Calculated properties

At the r2SCAN level, MnP-type palladium monosilicide shows a shear modulus μ of 67 GPa and a Young's modulus of 176 GPa.
According to r2SCAN+rVV10, thallium(I) sulfide (P63/mmc) has a shear modulus μ of 9 GPa and a Young's modulus of 25 GPa.
According to r2SCAN, Mo2Ta2KSi8N16 (Amm2) has a shear modulus μ of 55 GPa and a Young's modulus of 138 GPa.
According to r2SCAN+rVV10, CsY6Ni3Si3Cl6 (P-62m) has a shear modulus μ of 17 GPa and a Young's modulus of 42 GPa.
According to r2SCAN, La4FeIr5 (C2/m) has a shear modulus μ of 21 GPa and a Young's modulus of 60 GPa.
According to r2SCAN, In3ZnPd3Rh (R-3m) has a shear modulus μ of 33 GPa and a Young's modulus of 92 GPa.
According to r2SCAN, PtCu6O8 (Pmmm) has a shear modulus μ of 25 GPa and a Young's modulus of 71 GPa.
According to r2SCAN, Al2Zr3Si (Fddd) has a shear modulus μ of 72 GPa and a Young's modulus of 180 GPa.
At the r2SCAN level, CsC8 (Fddd) shows a shear modulus μ of 71 GPa and a Young's modulus of 173 GPa.
At the r2SCAN level, PtNi2Ta (Pmn21) shows a shear modulus μ of 92 GPa and a Young's modulus of 247 GPa.
According to r2SCAN, NiAu7In (Cm) has a shear modulus μ of 20 GPa and a Young's modulus of 56 GPa.
At the r2SCAN+rVV10 level, Cs2Mg19Te20 (P-4m2) shows a shear modulus μ of 13 GPa and a Young's modulus of 35 GPa.
At the r2SCAN+rVV10 level, SnAl2ZnRu4 (P4/mmm) shows a shear modulus μ of 106 GPa and a Young's modulus of 273 GPa.
According to r2SCAN, AgPdO2 (Pmmm) has a shear modulus μ of 21 GPa and a Young's modulus of 61 GPa.
According to r2SCAN, Cr3B5 (P-62m) has a shear modulus μ of 239 GPa and a Young's modulus of 566 GPa.
According to r2SCAN+rVV10, MgZn2BeTe4 (I-42m) has a shear modulus μ of 24 GPa and a Young's modulus of 62 GPa.
At the r2SCAN level, Ba4Zn4Ge19 (I-42m) shows a shear modulus μ of 44 GPa and a Young's modulus of 106 GPa. As measured, Ba4Zn4Ge19 (Pm-3n) has a Young's modulus of 100 GPa (298 K, resonant ultrasound spectroscopy).
At the r2SCAN level, titanium arsenide (P63/mmc) shows a shear modulus μ of 79 GPa and a Young's modulus of 197 GPa.
At the r2SCAN level, Na3Cu4O8 (P-1) shows a shear modulus μ of 33 GPa and a Young's modulus of 82 GPa.
According to r2SCAN, Hf4Ni2O (Fd-3m) has a shear modulus μ of 85 GPa and a Young's modulus of 217 GPa.
According to r2SCAN+rVV10, TlInSe2 (C2/c) has a shear modulus μ of 11 GPa and a Young's modulus of 28 GPa.
At the r2SCAN level, Sn3Zn5P6Te2 (I-43m) shows a shear modulus μ of 38 GPa and a Young's modulus of 96 GPa.
According to r2SCAN+U, MnNiMg2O4 (P4/mmm) has a shear modulus μ of 107 GPa and a Young's modulus of 266 GPa.
According to r2SCAN, Mg15O14 (P4/mmm) has a shear modulus μ of 85 GPa and a Young's modulus of 201 GPa.
According to r2SCAN, Li12CH16 (I-43m) has a shear modulus μ of 18 GPa and a Young's modulus of 42 GPa.
According to r2SCAN, CaAg2O4 (C2/c) has a shear modulus μ of 27 GPa and a Young's modulus of 72 GPa.
At the r2SCAN level, TaScYb2O6 (R3) shows a shear modulus μ of 62 GPa and a Young's modulus of 164 GPa.
At the r2SCAN level, ZrTi3O8 (P2/c) shows a shear modulus μ of 85 GPa and a Young's modulus of 223 GPa.
At the r2SCAN level, ScPt5Si (P4/mmm) shows a shear modulus μ of 92 GPa and a Young's modulus of 243 GPa.
At the r2SCAN level, TaMnMg4N6 (Fdd2) shows a shear modulus μ of 130 GPa and a Young's modulus of 317 GPa.
According to r2SCAN+D4, Au2Pt (P-3m1) has a shear modulus μ of 39 GPa and a Young's modulus of 110 GPa.
According to r2SCAN+U, Ta2Ti3Cu2O13 (C2/c) has a shear modulus μ of 81 GPa and a Young's modulus of 212 GPa.